interstitial H near the a-La2O3/a-SiO2 interface, depth 5.5 Å in a-La2O3 from interface 1, q = +2: 1 La and 1 O neighbours, q = -1: 4 La neighbours, EF = E_VBM(a-La2O3), referenced to gas-phase H2 by HISS (remark: one site in one model; not checked against measurements) => defect formation energy in charge state +2 -4.51 eV
a single Rh adatom at a B step (with a triangular microfacet) of Ir(111) by r²SCAN+rVV10 (remark: the program warned about an electronic state) => energy change for attachment to the step from the lower terrace, relative to the terrace site -1.052 eV
Ni2Al3 (space group P-3m1), Ge on Al's site, the lowest of the inequivalent sites by RPBE on r²SCAN geometries (remark: not checked against measurements) => heat of solution of germanium (references: bulk Ge and bulk Al) 0.47 eV
cubic Al (space group Fm-3m), silicon diffusing by the vacancy mechanism, on the Al sublattice, in a pair with one Al vacancy by DFT (r2SCAN) => local magnetic moment on Si in the transition state 0 Bohr magnetons, relaxation volume ΔV_rel at the transition state -3.0 Å³, shortest Si-Al interatomic distance at the saddle point 2.52 Å
wurtzite BeO with Zn on 16.7% of the cation sites, stress-free, one quasi-random Be40Zn8O48 cell, uniform polarization reversal through the layered hexagonal structure by DFT (PBEsol) (remark: not checked against measurements) => ΔEsw (switching barrier) 266.7 meV per formula unit, energy difference between the reversed and initial states at fixed dopant positions 0.3 meV per formula unit
amorphous mixed oxide of indium, gallium and zinc in the atomic proportions 5:1:6, Zn atom (bonded to 4 O; to 5 O without the defect; 2.62 Å from the defect) at an O vacancy with one H 2.1 Å away (charge -1; as H on metal; the missing O was bonded to 2 In and 2 Zn; the metals nearest to the vacant site are In at 1.4 Å, Zn at 2.2 Å, Zn at 2.6 Å, Zn at 2.7 Å and In at 2.7 Å) by DFT (r2SCAN) (remark: such values missed their lab check; a learned potential made the glass; the structure isn't a minimum in HSE06; it may ionize in a larger cell; metals trap two of the electrons, and in HSE06 such forms are almost never as stable as charge +1) => ⁶⁷Zn quadrupolar coupling constant C_Q 36.1 MHz, EFG asymmetry parameter η 0.22
gaseous NbCl5(NMe3), name: pentachloro(trimethylamine)niobium by ωB97M-V//ωB97X-D3(BJ) => Cl 3p character of the orbital vacated on vertical ionization 100 %, root-mean-square (RMS) radius of the orbital from which the electron is removed in vertical ionization 2.2 Å
non-crystalline Si3N4 with 4.3 F and 4.3 NH terminations per nm², surface N atom (bonded to H and 3 Si; donating an H bond to O; 1.3 Å below the adsorbate-free surface's top heavy atom) beside reacted acetic acid (split into C2H3O2 (on Si) and H (on N)), θ = 0.86 nm⁻² by PBEsol ΔSCF on r²SCAN+rVV10 geometries (remark: its lab check passed, but had no case like this; one small patch, and a learned potential made the glass; the surface is metastable, as it has a lower form; other products may be lower) => N 1s binding energy (referenced to the vacuum level of the adsorbate-free surface, calibrated to one measured line) 404.42 eV, N 1s CLS relative to the substrate component 1.49 eV
the reaction Ru(CH2CHCH2)2(cod)* → Ru(CH2CHCH2)(cod)* + CH2CHCH2* on Ru(0001) precovered with 10.1 H per nm², 1.59 nm² cell, cod: 1,5-cyclooctadiene by harmonic transition-state theory on optB88-vdW//rev-vdW-DF2 (remark: the same calculation in rev-vdW-DF2 missed its lab check on clean surfaces' barriers; the search may have missed a lower arrangement of the layer; any barrier to entering the layer is left out; may be too fast, as any rise to the separated fragments isn't counted) => log10 of the unblocked reaction probability per gas-surface encounter at 300 °C (no blocking by the layer) 0.0
wurtzite AlN (space group P6_3mc), yttrium–vacancy defect pair (Y_{Al}–V_{N}), charge-state-specific ground-state geometry by hybrid DFT (HSE06) (remark: not checked against measurements) => transition level ε(+/0) measured from the VBM 3.76 eV, linear pressure coefficient of ε(+1/0) − E_VBM 3 meV/GPa, pressure coefficient of EC − ε(+1/0) 40 meV/GPa
zircon-type ZrSiO4, rhenium on the zirconium site (Re_{Zr}) by hybrid DFT (HSE06) => d_min(Re–O), q = +3 1.93 Å, displacement of Re from the lattice site in charge state +3 0.00 Å, d_min(Re–O), q = +2 2.01 Å, displacement of Re from the lattice site in charge state +2 0.00 Å, d_min(Re–O), q = +1 1.99 Å, displacement of Re from the lattice site in charge state +1 0.18 Å
aqueous cleavage of the Si-H bond of SiF3-H by F⁻ with NH4⁺, 3 additional explicit water molecules, 1 M preassociated etchant, associative pathway by r²SCAN-D4/SMD//B3LYP-D4 (remark: this method missed its lab check; no saddle was found, so a constrained structure stands in for it; in ωB97M-V/SMD it lies below a neighboring minimum, so is no barrier from that side) => Gibbs energy of activation Δ‡G for TS1 measured from the isolated reactants (formation of the Si-F bond, 25 °C) 25.0 kJ mol⁻¹